Computed values

Crystal	System	Theory	Remark	net reaction energy per atom removed [eV]
amorphous Al2O3 (7.2 F nm⁻²)	reaction Al* + 3 F* + 3 Ga(NMe2)3(g) → Al vacancy + Al(NMe2)3(g) + 3 GaF(NMe2)2(g) at a top Al atom (originally bonded to 2 O and 2 F), 1.11 nm² supercell	HSE06-D3(BJ)//r2SCAN+rVV10	r2SCAN+rVV10 missed its lab check on which materials etch; one patch of a glass that a learned potential made; the surface is metastable, as it has a lower form	4.14
β-ZrF4(-111) surface	reaction Zr* + 4 F* + HCOOH(g) → Zr vacancy + ZrF3(HCOO)(g) + HF(g) at a top Zr atom (originally bonded to 6 F), 1.80 nm² supercell	ωB97M-V//r2SCAN+rVV10	r2SCAN+rVV10 missed its lab check on which materials etch	2.95